Computed values

When Al on the Zr site neighboring W on the Hf site (AlZr–WHf) in HfZrO4 [Pc] (polar orthorhombic phase, Hf and Zr in alternate (001) planes, charge +1, atom: W with 7 O at 1.85 to 2.24 Å, part of the defect) is calculated with PBEsol ΔSCF on r2SCAN geometries (remark: such values missed their lab check, which had only other elements), the ΔEB(W 4f) relative to W_Hf (q = +2) is -0.29 eV.
When Al on the Si site neighboring P on the Si site (AlSi–PSi) in sinoite (Si2N2O) (charge 0, atom: Al with 1 O at 1.77 Å and 3 N at 1.81 to 1.82 Å, part of the defect) is calculated with r2SCAN ΔSCF (remark: such values missed their lab check, which had only other elements), the ΔEB(Al 2p) relative to Al_Si (q = -1) is 1.01 eV, the Al 2p initial-state CLS vs. Al_Si (q = -1) is 1.02 eV and the final-state component of the Al 2p CLS (vs. Al_Si with q = -1) is -0.01 eV.
We ran HISS on (V_As + F) near the interface of cation-terminated In0.5Ga0.5As(001) with overlying Al2O3 (2.0 Å into the In0.5Ga0.5As from interface 1, its upper cation-terminated (001) face against Al2O3) (remark: one site in one model; includes a wider rearrangement of the stack; its depth differs with its charge; not checked against measurements) and found that its energy released on binding a free F atom, with the defect in charge state +1 both before and after is 4.13 eV.
We ran optB88-vdW//rev-vdW-DF2 on the transfer of one iodine atom from AlI3* to the surface, leaving AlI2*, on IrAl(110) (Al/Ir-terminated, 2.9 preadsorbed CH2CHCH2/nm²) (1.02 nm² of surface per periodic cell) (remark: the same calculation in rev-vdW-DF2 missed its lab check on clean surfaces' barriers; the saddle has no imaginary mode on a rigid slab) and found that its energy barrier for the surface reaction from the adsorbed initial state is 0.31 eV, its transition-state energy referenced to the vapour-phase reactant is -2.25 eV and its ΔETS relative to the clean surface (gas-phase reference for both) is 0.89 eV.